Simulation summary

1. amorphous Si$_{3}$N$_{4}$, surface groups: 4.3 NH$_{2}$/nm² + 4.3 NH/nm², FC6H4NH2 adsorbed, cell footprint 1.16 nm², gas pressure set to 10 Pa: transition-state theory on optB88-vdW//r²SCAN+rVV10 (remark: not checked against measurements; one patch of a glass that a learned potential made; the reference surface relaxed to a lower form; the slab has a lower form) log10 of the equilibrium fractional coverage by the intact molecule, ignoring reactions (250 °C) -4.6
2. bare Cu(111), bis(ethylcyclopentadienyl)ruthenium adsorbed on a full inhibitor layer of 1-octanethiol (bound by OctSH → C8H17S* + ½ H2; 6.1 per nm²), less one molecule per cell,, 1.48 nm² cell, gas at 10 Pa: transition-state theory on rev-vdW-DF2//r²SCAN+rVV10 (remark: not checked against measurements; with estimated vibrations) log10 of the equilibrium fractional coverage by the intact molecule, ignoring reactions (250 °C) -9.6